Calculated properties

- tetragonal (P42/nmc) Hf0.5Zr0.5O2 with Gd on 6.25% of the cation sites and compensating vacancies on 1.56% of the O sites, clamped to the polar phase's (001) plane at +2% biaxial strain, in its own lowest orientation, one quasi-random Hf15Zr15Gd2O63 cell: r²SCAN+rVV10 (remark: this method missed its lab check; the tetragonal cell is distorted, and is tetragonal only on average) mean static permittivity (at fixed strain) 17.9, static permittivity normal to the film (at fixed strain, with its fourfold axis in the film's plane) 19.3, lowest principal static permittivity (at fixed strain) 14.1, middle principal static permittivity (at fixed strain) 19.4, highest principal static permittivity (at fixed strain) 20.1
- SrHfO₃ perovskite, epitaxial (001) film, in-plane biaxial strain of 0%, orthorhombic Pnma, pseudocubic a ≤ b, monodomain, 0 K, strain held fixed: r²SCAN+rVV10 with PBEsol's Born charges and ε∞ (remark: not checked against measurements) mean static permittivity 27.6, static permittivity normal to the film 27.2, static permittivity along a 27.1, static permittivity along b 28.6, static permittivity along c 27.2
- t-phase HfO₂ (space group P42/nmc) with 6.25 cation% Lu and 6.25 cation% Nb, zero pressure, one Hf₂₈Lu₂Nb₂O₆₄ SQS: LDA (remark: the same calculation in r2SCAN+rVV10 missed its lab check; the cell is held, and may deform if free; functionals disagree widely) mean static permittivity (at fixed strain) 46.9, lowest principal static permittivity (at fixed strain) 20.6, middle principal static permittivity (at fixed strain) 52.9, highest principal static permittivity (at fixed strain) 67.1
- polar Pca2₁ ZrO₂ containing Pb on 9.38% of cation sites together with compensating O-site vacancies on 4.69% of O sites, zero pressure, one Zr₂₉Pb₃O₆₁ SQS: PBEsol mean static permittivity (at fixed strain) 29.6, static permittivity along the long axis a (at fixed strain) 24.8, static permittivity along b (at fixed strain) 28.5, static permittivity along the polar axis c (at fixed strain) 35.4